Computed values

Calculations on CsCo2P2 in I4/mmm with GGA-PBEsol yield a heat of formation of -0.65 eV per atom.
With r²SCAN, we obtain for Sr replacing Mo in A15 trimolybdenum silicide (1 in 24) a lattice constant a of 4.923 angstrom, an avg. dopant–NN distance (14 neighbors) of 2.929 angstrom and a ΔV/V (per-atom volumes) of 2.376 %.
Calculations on Ti2RuAl3 in P63/mmc, no. 194 with GGA-PBEsol yield a density of states N(E) averaged over approximately EF ± 0.4 eV of 0.938 states/eV per atom, a G_Hill of 93.22 GPa, a Hill Young's modulus EH of 231.2 GPa, an elastic stiffness coefficient c11 of 253.9 GPa, an elastic stiffness coefficient c12 of 86.38 GPa and an elastic stiffness coefficient c13 of 92.60 GPa.
With r²SCAN, we obtain for Zn3CdHgSeTe4 in Pm, no. 6 (remark: doubtful: it includes the strain energy of another functional's geometry) a heat of formation of -0.49 eV per atom.
With r²SCAN, we obtain for a neutral Ga-on-Ru antisite defect in MgSc4RuGa2 in R-3m, no. 166 (32-atom cell) a density of states N(E) averaged over approximately EF ± 0.4 eV of 0.402 states/eV per atom.
With LDA, we obtain for Cu2SnTe2S in Cc (remark: doubtful: it includes the strain energy of another functional's geometry) a heat of formation of -0.10 eV per atom.
Calculations on Br replacing Cl in matlockite-type gadolinium oxide chloride (1 in 8) with PET-OMat-S (machine-learned potential) yield an energy of substitution of 0.68 eV.
Calculations on As replacing Se (next to 2 Hg and 2 Zn) in CdHg2Zn2Se5 in F222, no. 22 (1 in 15) with BEEF-vdW (remark: doubtful: it includes the strain energy of another functional's geometry) yield an energy of substitution of 1.53 eV.